DFT results

| Compound | Symmetry | Case | Theory | Remark | Result |
|---|---|---|---|---|---|
| Rb2PdSeS | C2/m | - | PBEsol | doubtful | hole effective mass mh* harmonically averaged over directions 1.476 m_e |
| Fr2Ga2Sb2O | C2/m | - | HSE06 | - | theoretical E_gap 0.81 eV |
| RuRhPtAl3 | Amm2 | (001) biaxial strain, ε = -1.5% | r2SCAN | without LO-TO splitting | ω_max(Γ) 369 cm^-1 |
| Cd2Hg4Se3S3 | P1 | - | LDA | - | V/N 26.2 A^3/atom |
| Sc3Se2S2 | C2/m | +3% biaxial strain in (001), no Poisson relaxation | HSE06 | without LO-TO splitting | ω_max(Γ) 295 cm^-1 |
| In4SbBi3 | P-43m | - | HSE12s | - | theoretical E_gap 0.00 eV |
| Li4OBr2 | I4/mmm | +2.25% uniaxial strain along [110], other dimensions held | PBEsol | - | strain-induced change in total energy 1.742 meV atom⁻¹; uniaxial stress (+ tensile, − compressive) 1.646 GPa |
| ZrRuSi2 | R-3m | - | PBEsol | - | lowest optical-branch frequency at the BZ center (negative for an imaginary mode) 144.8 cm^-1 |
| Rh2In3 | P-3m1 | - | HISS | - | density of states within about 0.2 eV of the Fermi energy 0.495 states/eV per atom |
| Fe3Mo3Ge2 | R32 | - | HSE06 | - | theoretical E_gap 0.00 eV |
| Li2ZnSnSTe3 | Cm | - | HISS | doubtful | hole effective mass mh* harmonically averaged over directions 0.607 m_e |
| CuAlSnSe4 | I-4 | - | BLYP | - | theoretical Eg^dir 0.739 eV |